DFT results

NbW3S3Se5 in Pm, #6, V(Se)⁰ (site 1 of 5), 24-atom cell, from the pure elements
functional: PET-OMat-S (machine-learned potential)
remark: doubtful: it includes the strain energy of another functional's geometry
formation energy: 2.58 eV

In7GaP5As3 in P3m1, #156, V(In)⁰ (site 1 of 7), 48-atom cell, from the pure elements
functional: r2SCAN
formation energy: 4.43 eV

ScRu6P4 in P-6m2, #187, V(P)⁰ (9-fold site), 33-atom cell, from the pure elements
functional: r2SCAN
formation energy: 5.06 eV

ScAuGa in P6_3/mmc, #194, Au(Ga)⁰, 36-atom cell, from the pure elements
functional: PBEsol
remark: doubtful
formation energy: 0.19 eV

YPt2Ge2 in P4/nmm, neutral Pt vacancy (4-fold site), 30-atom cell, from the pure elements
functional: vdW-DF3-opt2
remark: doubtful: it includes the strain energy of another functional's geometry
formation energy: 0.92 eV

Mg3Y3RhCuZn in P3, neutral Rh-on-Mg antisite, 27-atom cell, from the pure elements
functional: r2SCAN
formation energy: -0.46 eV

HgZn3S3Te in Cm, #8, V(S)⁰ (site 3 of 3), 32-atom cell, from the pure elements
functional: r2SCAN+D3(BJ)
formation energy: 3.74 eV

Pb4SnTe5 in Immm, #71, V(Pb)⁰ (site 1 of 2), 30-atom cell, from the pure elements
functional: WC
remark: doubtful: it includes the strain energy of another functional's geometry
formation energy: 2.10 eV

titanium trialuminide in P6_3/mmc, #194, Al(Ti)⁰, 48-atom cell, Ti-rich
functional: LDA
remark: doubtful: it includes the strain energy of another functional's geometry
formation energy: 1.96 eV

IrCuAl2 in Fm-3m, neutral Cu-on-Al antisite, 32-atom cell, from the pure elements
functional: PET-OMat-S (machine-learned potential)
formation energy: 0.85 eV

Ti4Pt4GeSi3 in R3m, #160, V(Si)⁰ (site 3 of 3), 36-atom cell, from the pure elements
functional: PBEsol
remark: doubtful
formation energy: 4.48 eV

Zr4GaGeC2 in P-6m2, #187, V(Ge)⁰, 32-atom cell, from the pure elements
functional: BEEF-vdW
remark: doubtful: it includes the strain energy of another functional's geometry
formation energy: 2.38 eV

Zr3MnAl3Si2 in P-62m, neutral Zr vacancy, 27-atom cell, from the pure elements
functional: PET-OMat-S (machine-learned potential)
formation energy: 3.10 eV

YScTa2O8 in P2, #3, V(Ta)⁰ (site 1 of 2), 24-atom cell, from the pure elements
functional: PBEsol
formation energy: 17.66 eV

ZrTi2SnSe8 in C2/m, #12, Sn(Ti)⁰, 36-atom cell, from the pure elements
functional: r2SCAN+rVV10
formation energy: 2.75 eV

NaBe4As3 in R-3m, #166, O(i)⁰, 32-atom cell, from the pure elements
functional: BEEF-vdW
formation energy: -2.29 eV

MgHg4Zn3S8 in P3m1, #156, V(S)⁰ (site 2 of 8), 48-atom cell, from the pure elements
functional: MACE-MPA-0+D3(BJ) (machine-learned potential)
formation energy: 2.72 eV

YInAl2N4 in I-4, #82, O(i)⁰, 40-atom cell, from the pure elements
functional: HSE06
formation energy: -0.14 eV

YSc4Ir5 in P4/mmm, #123, Sc(Y)⁰, 40-atom cell, from the pure elements
functional: MS0
remark: doubtful: it includes the strain energy of another functional's geometry
formation energy: -0.54 eV

CaLa2InO in P4/mmm, #123, V(O)⁰, 30-atom cell, from the pure elements
functional: r2SCAN
formation energy: 7.04 eV

FePt4Ni3 in P4mm, neutral Fe-on-Pt antisite (next to 4 Fe, 4 Ni and 4 Pt), 32-atom cell, from the pure elements
functional: PET-OMat-S (machine-learned potential)
formation energy: 0.00 eV

V2MoCr in Fm-3m, #225, Vac(V)⁰, 32-atom cell, from the pure elements
functional: r2SCAN
formation energy: 3.70 eV

YCuSi in P6_3/mmc, #194, V(Cu)⁰, 24-atom cell, from the pure elements
functional: PBEsol
formation energy: 1.40 eV

V12Ga3Sn in Pmmm, #47, Vac(V)⁰ (site 4 of 5), 32-atom cell, from the pure elements
functional: LDA
remark: doubtful: it includes the strain energy of another functional's geometry
formation energy: 2.01 eV

Ta2WMo in Fm-3m, #225, W(Mo)⁰, 32-atom cell, from the pure elements
functional: PET-OMat-S (machine-learned potential)
formation energy: 0.18 eV

Sc2In3Ga3N8 in Cm, #8, V(N)⁰ (site 6 of 8), 32-atom cell, from the pure elements
functional: AM05
remark: doubtful: it includes the strain energy of another functional's geometry
formation energy: 2.30 eV

Cd2SSe in Pmmn, #59, Se(S)⁰, 32-atom cell, from the pure elements
functional: r2SCAN+SOC
remark: doubtful: it includes the strain energy of another functional's geometry
formation energy: 0.19 eV

Sc4Ga2CN in P-3m1, neutral Sc vacancy (next to 3 C), 32-atom cell, from the pure elements
functional: optB88-vdW
remark: doubtful: it includes the strain energy of another functional's geometry
formation energy: 5.30 eV

TiAgCuAl9 in P4mm, #99, V(Al)⁰ (next to 8 Al, 2 Cu and 2 Ti), 24-atom cell, from the pure elements
functional: r2SCAN
formation energy: 1.28 eV

YCuZnAl2 in I4mm, #107, Y(i)⁰, 25-atom cell, from the pure elements
functional: TM
remark: doubtful: it includes the strain energy of another functional's geometry
formation energy: 4.22 eV

CuAsSe in Pnma, #62, V(Cu)⁰, 24-atom cell, from the pure elements
functional: r2SCAN+SOC
formation energy: 0.31 eV

Ag7Cu2 in C2/m, #12, B(i)⁰, 36-atom cell, Cu-rich
functional: vdW-DF2
remark: doubtful: it includes the strain energy of another functional's geometry
formation energy: 2.71 eV